Calculated properties

## RbCuUS3 (space group Cmcm)
r2SCAN results
zz component of the Rb electric-field-gradient tensor in its principal axis system: 2.15 ×10²¹ V/m²
Rb-site field-gradient asymmetry parameter: 0.98
magnitude of the Rb quadrupole coupling constant: 6.95 MHz
maximum rubidium nuclear quadrupole resonance (NQR) frequency: 3.99 MHz
zz component of the Cu electric-field-gradient tensor in its principal axis system: -0.86 ×10²¹ V/m²
Cu-site field-gradient asymmetry parameter: 0.47

## YAgF4 (space group Cmmm, no. 65)
r2SCAN results
zz component of the Ag electric-field-gradient tensor in its principal axis system: 4.26 ×10²¹ V/m²
Ag-site field-gradient asymmetry parameter: 0.40
zz component of the Y electric-field-gradient tensor in its principal axis system: 13.5 ×10²¹ V/m²
Y-site field-gradient asymmetry parameter: 0.36